Computed values

Crystal & Space group & Functional & Remark & Energy of mixing from Cs2CaClI3 and Rb2CaClI3 in the Immm structure [meV/atom] \\
\hline
CaRbCsClI$_3$ & Imm2, orthorhombic & HSE06 hybrid DFT & doubtful: it includes the strain energy of another functional's geometry & 0.616 \\